Computed values

DFT (LDA) run on Na3Ca2BiO6(001) surface (Fddd, #70), 10.0 Å thick finished: VBM depth below vacuum = 4.2 eV
DD-r²SCANH run on α-dimagnesium tricarbide, substitutional cadmium on the magnesium site (Cd(Mg)), 1 out of 16 finished: calculated maximum gap around the Fermi energy = 2.945 eV, calculated HOMO-LUMO gap = 2.945 eV
DFT-HSE06 run on LaY5Al4(110) surface (P4/mmm, #123), 7.5 Å thick (remark: doubtful: it includes the strain energy of another functional's geometry) finished: surface energy per unit area = 1.1 J m-2
DFT-PBEsol run on CoAg4Al3 (R3m, #160), neutral cobalt vacancy (V(Co)), 32-atom supercell finished: average outward displacement of the defect's nearest neighbors = -0.053 Å, largest displacement of a host atom = 0.065 Å
DFT-HSE06 run on MnAg8Cu2 (C2/m, #12) finished: electronic DOS in a window of about ±0.4 eV centered on the Fermi energy = 0.240 states/eV per atom, spin polarization near EF = -6.43 %, maximum spin magnetic moment on a single atom = 4.554 μ_B
HSE12 run on ordered Hg0.6Zn0.4Te(100) surface (Imm2, #44), 8.9 Å thick finished: calculated smallest valence-to-conduction band gap at the same k-point = 1.926 eV
DFT-r2SCAN run on Sr2Pd4In3Ga (P-4m2, #115), substitutional potassium on the strontium site (K(Sr)), 1 out of 8 finished: unit-cell parameter a = 4.732 Å, unit-cell parameter c = 10.16 Å, average bond length at the dopant site (18 nearest neighbors) = 3.572 Å, ΔV_atom/V_atom = 0.150 %
DFT-HSE06 run on CdSb6S8I4 (P-1, #2) (remark: doubtful: this method may have relaxed the cell to another structure than the given one) finished: calculated maximum gap around the Fermi energy = 1.914 eV, calculated HOMO-LUMO gap = 1.914 eV